DFT results

[HSEsol] CaAg5BeAl5Te12 in C2, No. 5: calculated electronic band gap = 2.03 eV
[QSGW] wurtzite-derived Zn3MoN4: calculated electronic band gap = 3.84 eV
[HSE06 hybrid DFT] TiGe2O6 in P312: calculated electronic band gap = 3.84 eV
[r2SCAN meta-GGA] La2NSe in P4/nmm: calculated electronic band gap = 0.00 eV
[r2SCAN+rVV10] D022 vanadium trialuminide: calculated electronic band gap = 0.00 eV
[an optimally tuned hybrid with spin-orbit coupling] Pb2HfO4 in P42/mbc: calculated electronic band gap = 3.59 eV
[DD-r2SCANH with spin-orbit coupling] Ba3Ge2Si2Te in P2_1/m, No. 11: calculated electronic band gap = 1.96 eV
[r2SCAN+rVV10] KAlTe2 in R3: calculated electronic band gap = 2.60 eV
[HSE06 hybrid DFT] CsCaSb in P4/nmm, No. 129: calculated electronic band gap = 2.35 eV
[r2SCAN+rVV10] Rb5In4I9 in P4/mmm: calculated electronic band gap = 1.40 eV
[r2SCAN+U] potassium manganate(VII) in Pnma, No. 62: calculated electronic band gap = 2.26 eV
[r2SCANh] AuTi15O32 in C2/m: calculated electronic band gap = 1.41 eV
[r2SCAN meta-GGA] Ga2Ti2Sn2O9 in Pbam: calculated electronic band gap = 1.35 eV
[r2SCAN meta-GGA] PbCd2O4 in Pbam, No. 55: calculated electronic band gap = 0.29 eV [observed: PbCd2O4 (amorphous): optical gap = 1.8 eV]
[HSE06 hybrid DFT] MgZn4S5 in I-4m2: calculated electronic band gap = 3.53 eV
[HSE06 hybrid DFT] Zn2SnSiN4 in Pc: calculated electronic band gap = 2.89 eV
[HSE06 hybrid DFT] selenium(IV) oxide in Pbcm, No. 57: calculated electronic band gap = 4.77 eV
[r2SCAN meta-GGA] SmRu2Si2 in Pnma, No. 62 (remark: 4f levels left out): calculated electronic band gap = 0.00 eV
[HSE06 hybrid DFT] MgAlSbTe in Pca21: calculated electronic band gap = 2.45 eV
[r2SCAN meta-GGA] Tc8NiPd in Amm2, No. 38: calculated electronic band gap = 0.00 eV
[HSE06 hybrid DFT] Li4(C2)(CN2) in P4/mmm, No. 123: calculated electronic band gap = 5.02 eV
[r2SCANh] ordered Na0.5Li0.5ScHf2S6 in C2/m, No. 12: calculated electronic band gap = 2.29 eV
[HSE06 hybrid DFT] Cu6SbAsS8 in P-42m, No. 111: calculated electronic band gap = 0.51 eV
[HSE06 hybrid DFT] Al2V3O8 in P4_32_12, No. 96: calculated electronic band gap = 1.47 eV